First-principles data

Formula & Space group & Theory & Result \\
\hline
orthorhombic KNaTe & Pnma & HSE06 under pressure (with r2SCAN+rVV10's cells and pressures) & HSE06 gap's slope with the logarithm of the volume -3.31 eV; least direct HSE06 gap's slope with the logarithm of the volume -3.31 eV \\
orthorhombic NaMgN & Pbcm & HSE06 under pressure (with r2SCAN's cells and pressures) & HSE06 gap's slope with the logarithm of the volume -5.66 eV; least direct HSE06 gap's slope with the logarithm of the volume -5.87 eV \\
KAsO2 & Ibam & HSE06, on r2SCAN's cells & HSE06 gap's slope with the logarithm of the volume 1.82 eV; HSE06 gap's slope with pressure -78.9 meV per GPa \\
Cs2TlSbCl6 & Fm-3m & HSE06 under pressure (with r2SCAN+rVV10's cells and pressures) & HSE06 gap's slope with the logarithm of the volume 6.57 eV; least direct HSE06 gap's slope with the logarithm of the volume 6.57 eV \\
rhombohedral Cs$_5$CuAs$_2$ & R$\bar{3}$m & HSE06 under pressure (with r2SCAN+rVV10's cells and pressures) & HSE06 gap's slope with the logarithm of the volume 1.35 eV; least direct HSE06 gap's slope with the logarithm of the volume 0.44 eV \\
CsRbO & Pnma & HSE06 under pressure (with r2SCAN's cells and pressures) & HSE06 gap's slope with the logarithm of the volume -4.09 eV; least direct HSE06 gap's slope with the logarithm of the volume -3.70 eV \\
orthorhombic CsCu$_2$I$_3$ & Cmcm & HSE06 under pressure (with r2SCAN's cells and pressures) & HSE06 gap's slope with the logarithm of the volume -0.56 eV; least direct HSE06 gap's slope with the logarithm of the volume -0.56 eV \\
orthorhombic Cs$_2$Se (cesium selenide) & Pbca & HSE06, on r2SCAN's cells & HSE06 gap's slope with the logarithm of the volume -2.74 eV; HSE06 gap's slope with pressure 402.1 meV per GPa \\
tetragonal CsNaTe & P4/nmm & HSE06 under pressure (with r2SCAN's cells and pressures) & HSE06 gap's slope with the logarithm of the volume -3.09 eV; least direct HSE06 gap's slope with the logarithm of the volume -3.49 eV \\
rhombohedral Cs$_2$OsO$_4$F$_2$ & R3 & HSE06 under pressure (with r2SCAN's cells and pressures) & HSE06 gap's slope with the logarithm of the volume 1.28 eV; least direct HSE06 gap's slope with the logarithm of the volume 0.65 eV \\
cubic K$_3$AgBr$_4$ & Pm$\bar{3}$m & HSE06 under pressure (with r2SCAN+rVV10's cells and pressures) & HSE06 gap's slope with the logarithm of the volume 0.58 eV; least direct HSE06 gap's slope with the logarithm of the volume -1.46 eV \\
CuGaI4 & I-4 & HSE06 under pressure (with r2SCAN+rVV10's cells and pressures) & HSE06 gap's slope with the logarithm of the volume 2.81 eV; least direct HSE06 gap's slope with the logarithm of the volume 1.65 eV \\
trigonal Cs$_5$Au$_3$TeO$_3$ & P$\bar{3}$m1 & HSE06, on r2SCAN's cells & HSE06 gap's slope with the logarithm of the volume 0.59 eV; HSE06 gap's slope with pressure -42.2 meV per GPa \\
cubic HfAuAl & F$\bar{4}$3m & HSE06, on r2SCAN's cells & HSE06 gap's slope with the logarithm of the volume -1.56 eV; HSE06 gap's slope with pressure 11.5 meV per GPa \\
monoclinic K$_4$MgZnSn$_2$ & C2/m & HSE06 under pressure (with r2SCAN's cells and pressures) & HSE06 gap's slope with the logarithm of the volume 0.12 eV; least direct HSE06 gap's slope with the logarithm of the volume -0.10 eV \\
tetragonal SrAu$_2$S$_2$ & I4$_1$/amd & HSE06, on r2SCAN+rVV10's cells & HSE06 gap's slope with the logarithm of the volume 5.24 eV; HSE06 gap's slope with pressure -121.0 meV per GPa \\